Simulation summary

[PBEsol ΔSCF on r2SCAN+rVV10 geometries] bare Mo(110) surface, surface Mo atom (bonded to 10 Mo, and to Cl of the adsorbate; level with the adsorbate-free surface's top heavy atom; one of 6 alike) beside reacted SOCl2 (split into S (on Mo), O (on Mo) and 2 × Cl (on Mo)), coverage 0.89 per nm² (remark: other products may be lower): BE(Mo 3d5/2) relative to the Fermi edge with single-line experimental calibration = 227.73 eV, Mo 3d5/2 CLS relative to the substrate component = -0.17 eV